r2SCAN+rVV10 gives the (100) surface plane of Ag2Hg [Immm] a vacuum work function of 4.34 eV.
r2SCAN+rVV10 predicts that CTa [P63/mmc] has a second-largest principal plasma energy ħω_p as a fraction of the largest of 1, a flat-surface solar absorptance of 36 %, a T_vis (daylight, 10 nm thick film) of 28 %, a localized surface plasmon resonance quality factor −ε_1/ε_2 at 633 nm of 0.72, a power reflection coefficient at 633 nm of 69 % and a reflectance difference between polarizations at 633 nm of 6 points.
r2SCAN gives the (101) surface plane of BaHfTe3 [Pnma] (remark: may be polar) a surface energy σ of 0.52 J m-2.
G0W0 from r2SCAN (with r2SCAN's spin-orbit coupling added) gives As4HgMgSi2 [I-4] a computed minimum direct band gap (G0W0+SOC) of 1.53 eV and a computed ΔE_g (direct minus fundamental, SOC-corrected G0W0) of 0.00 eV.
r2SCAN predicts that Ag2As6Si3Sn2 [I-42m] has a rigidity modulus of 29 GPa and a Young's modulus E of 74 GPa.
r2SCAN predicts that B32Lu5Re2Th3V5W [Pm] has a magnetization M of 0.00 Bohr magnetons per atom.
r2SCAN+rVV10, averaged at 300 K gives PbS2Sn [Pmc21] an avg. m_h* of 0.54 m₀.
Boltzmann equation in r2SCAN predicts that OSi3Y [P-3m1] (temperature: 300) has a r2SCAN BTE lattice thermal conductivity at room temperature, averaged over x, y and z of 21.75 W/m·K, a κ_lat along the lowest-conductivity axis (T = 300 K, r²SCAN) of 10.42 W/m·K, a κ_L,max/κ_L,min (r2SCAN, 300 K) of 2.6, a mean fractional phonon linewidth ⟨Γ/ω⟩ at room temperature from r²SCAN of 0.7 % and a fractional contribution of intermode tunnelling to κ_ph at room temperature from the phonon Boltzmann equation in r2SCAN of 1.34 %.